1. tetragonal Au2 Ba1 Cd1 Ga1 [I4̄m2, no. 119]: MS-PBEl near-Fermi-level density of states (DOS, window half-width ≈ 0.2 eV) 0.510 states/eV per atom
2. monoclinic ordered Ta₀.₅Nb₀.₅W [C2/m, no. 12]: r2SCAN+rVV10+SOC near-Fermi-level density of states (DOS, window half-width ≈ 0.2 eV) 0.746 states/eV per atom, mean Fermi velocity ⟨v_F⟩ 6.015 10⁵ m/s
3. trigonal O1 Sn1 Ti1 [P3m1, no. 156], constrained to the HfSnO lattice: rVV10 near-Fermi-level density of states (DOS, window half-width ≈ 0.2 eV) 1.013 states/eV per atom, mean Fermi velocity ⟨v_F⟩ 2.646 10⁵ m/s
4. ScPtPdIn [F-43m], -1.2% biaxial strain in the (111) plane: HSE near-Fermi-level density of states (DOS, window half-width ≈ 0.2 eV) 0.373 states/eV per atom, mean Fermi velocity ⟨v_F⟩ 8.453 10⁵ m/s, elastic strain energy 4.162 meV per atom, average in-plane stress (tensile positive) -3.248 GPa
5. FeNi4 [I4/m]: r²SCAN near-Fermi-level density of states (DOS, window half-width ≈ 0.2 eV) 1.016 states/eV per atom, electron spin polarization in an energy window around E_F -71.97 %, G_VRH 95.04 GPa, isotropic Young's modulus in the Voigt–Reuss–Hill (VRH) scheme 247.8 GPa, largest atomic spin magnetic moment 3.117 μ_B, Hill-averaged Poisson ratio 0.304
6. Au4Ag2ZnCd [I4/mmm], +2% uniaxial strain along [110]: BLYP near-Fermi-level density of states (DOS, window half-width ≈ 0.2 eV) 0.290 states/eV per atom
7. tetragonal Ni1 Pd2 V1 [P4/mmm, no. 123]: HSE near-Fermi-level density of states (DOS, window half-width ≈ 0.2 eV) 0.771 states/eV per atom, mean Fermi velocity ⟨v_F⟩ 4.688 10⁵ m/s, G_VRH 70.76 GPa, isotropic Young's modulus in the Voigt–Reuss–Hill (VRH) scheme 189.5 GPa, C11 326.0 GPa, C12 141.9 GPa
8. D022 TaNi₃, (100) in-plane biaxial strain of +2.4%: r2SCAN+SOC near-Fermi-level density of states (DOS, window half-width ≈ 0.2 eV) 0.382 states/eV per atom, mean Fermi velocity ⟨v_F⟩ 4.326 10⁵ m/s, elastic strain energy 11.25 meV per atom, average in-plane stress (tensile positive) 6.032 GPa
9. tetragonal Nb1 Pd1 Pt1 [I4mm, no. 107]: AM05 near-Fermi-level density of states (DOS, window half-width ≈ 0.2 eV) 0.549 states/eV per atom, mean Fermi velocity ⟨v_F⟩ 3.991 10⁵ m/s
10. rhombohedral Ge1 Ni1 Sb1 [R3̄m, no. 166], constrained to the NiSnSb lattice: HISS+SOC near-Fermi-level density of states (DOS, window half-width ≈ 0.2 eV) 0.457 states/eV per atom
11. rhombohedral Hf2 N1 Sn1 [R3̄m, no. 166]: r²SCAN near-Fermi-level density of states (DOS, window half-width ≈ 0.2 eV) 0.494 states/eV per atom, mean Fermi velocity ⟨v_F⟩ 5.956 10⁵ m/s
12. tetragonal Co1 P2 Rh1 Y1 [I4̄m2, no. 119]: DFT-LDA (remark: not the ground state) near-Fermi-level density of states (DOS, window half-width ≈ 0.2 eV) 0.646 states/eV per atom, largest atomic spin magnetic moment 0.000 μ_B
13. MgScPt [I4mm]: GGA-PBEsol near-Fermi-level density of states (DOS, window half-width ≈ 0.2 eV) 0.345 states/eV per atom, mean Fermi velocity ⟨v_F⟩ 5.036 10⁵ m/s, G_VRH 36.82 GPa, isotropic Young's modulus in the Voigt–Reuss–Hill (VRH) scheme 96.73 GPa, C11 132.4 GPa, C12 93.88 GPa
14. Y3Mg [Pm-3m]: HSE near-Fermi-level density of states (DOS, window half-width ≈ 0.2 eV) 1.050 states/eV per atom, mean Fermi velocity ⟨v_F⟩ 2.880 10⁵ m/s
15. monoclinic Au1 Ba2 In3 [Cm, no. 8], (001) in-plane biaxial strain of -1.5%: r²SCAN near-Fermi-level density of states (DOS, window half-width ≈ 0.2 eV) 0.628 states/eV per atom, elastic strain energy 3.124 meV per atom, average in-plane stress (tensile positive) -1.112 GPa
16. rhombohedral Ge1 Ta2 Ti3 [R3̄m, no. 166], constrained to the Ta₂V₃Ge lattice: r²SCAN near-Fermi-level density of states (DOS, window half-width ≈ 0.2 eV) 1.041 states/eV per atom, orientationally averaged unscreened plasma frequency 3.158 eV, ω_p (basal plane) 3.199 eV, free-carrier plasma energy in the c direction 3.077 eV, ρ_0λ averaged over transport directions 13.40 10⁻¹⁶ Ω m², ρλ perpendicular to the c-axis 12.88 10⁻¹⁶ Ω m²
17. tetragonal C1 Cr2 La1 Si2 [P4/mmm, no. 123], under uniaxial strain of +1% in the [001] direction, other dimensions fixed: DFT-LDA near-Fermi-level density of states (DOS, window half-width ≈ 0.2 eV) 0.731 states/eV per atom, elastic strain energy 1.196 meV per atom, longitudinal stress in uniaxial tension (+) or compression (−) 2.816 GPa
18. tetragonal ordered CoGa₀.₅Al₀.₅ [P4/mmm, no. 123]: vdW-DF-cx near-Fermi-level density of states (DOS, window half-width ≈ 0.2 eV) 0.599 states/eV per atom, mean Fermi velocity ⟨v_F⟩ 2.421 10⁵ m/s
19. trigonal Al3 Ir1 Ti1 [P3m1, no. 156]: r2SCAN-L near-Fermi-level density of states (DOS, window half-width ≈ 0.2 eV) 0.587 states/eV per atom
20. monoclinic ordered Hf₀.₅Ti₀.₅SSe [C2/m, no. 12]: optB88-vdW near-Fermi-level density of states (DOS, window half-width ≈ 0.2 eV) 0.098 states/eV per atom
21. FeAlGe [P4/nmm]: LAK near-Fermi-level density of states (DOS, window half-width ≈ 0.2 eV) 0.488 states/eV per atom
22. tetragonal Co1 Ni1 Si2 [P4mm, no. 99]: r²SCAN near-Fermi-level density of states (DOS, window half-width ≈ 0.2 eV) 0.498 states/eV per atom, mean Fermi velocity ⟨v_F⟩ 3.211 10⁵ m/s, orientationally averaged unscreened plasma frequency 4.112 eV, ω_p (basal plane) 3.861 eV, free-carrier plasma energy in the c direction 4.572 eV, ρ_0λ averaged over transport directions 12.99 10⁻¹⁶ Ω m²
23. TiHfGa6 [P4/mmm], on the lattice of ScHfGa6: SOGGA (remark: doubtful) near-Fermi-level density of states (DOS, window half-width ≈ 0.2 eV) 0.548 states/eV per atom
24. Nb2CrRu [Fm-3m]: r2SCAN-L near-Fermi-level density of states (DOS, window half-width ≈ 0.2 eV) 0.459 states/eV per atom
25. tetragonal Cr1 Ta5 [P4/mmm, no. 123]: DFT-LDA near-Fermi-level density of states (DOS, window half-width ≈ 0.2 eV) 1.242 states/eV per atom
26. tetragonal ordered Ti₀.₅Zr₀.₅In₀.₅Ga₀.₅ [P4mm, no. 99]: OFR2 near-Fermi-level density of states (DOS, window half-width ≈ 0.2 eV) 0.690 states/eV per atom, mean Fermi velocity ⟨v_F⟩ 3.618 10⁵ m/s
27. tetragonal Au1 Ni2 Pb1 [P4/mmm, no. 123]: rSCAN near-Fermi-level density of states (DOS, window half-width ≈ 0.2 eV) 0.494 states/eV per atom, mean Fermi velocity ⟨v_F⟩ 4.446 10⁵ m/s
28. tetragonal C1 La3 Sn1 [I4mm, no. 107]: SG4 near-Fermi-level density of states (DOS, window half-width ≈ 0.2 eV) 0.755 states/eV per atom
29. FeCuN [P4/nmm], at 4 GPa: DFT-LDA near-Fermi-level density of states (DOS, window half-width ≈ 0.2 eV) 1.020 states/eV per atom, electron spin polarization in an energy window around E_F -43.39 %, largest atomic spin magnetic moment 2.043 μ_B
30. hexagonal Co6 Ge2 Si1 [P6̄2m, no. 189]: optB88-vdW near-Fermi-level density of states (DOS, window half-width ≈ 0.2 eV) 1.421 states/eV per atom, electron spin polarization in an energy window around E_F -61.24 %, largest atomic spin magnetic moment 0.953 μ_B
31. RuAgGaAl [F-43m]: OFR2 near-Fermi-level density of states (DOS, window half-width ≈ 0.2 eV) 0.481 states/eV per atom, mean Fermi velocity ⟨v_F⟩ 6.249 10⁵ m/s
32. tetragonal Ag3 Ni1 [I4/mmm, no. 139]: TM near-Fermi-level density of states (DOS, window half-width ≈ 0.2 eV) 0.493 states/eV per atom, mean Fermi velocity ⟨v_F⟩ 5.672 10⁵ m/s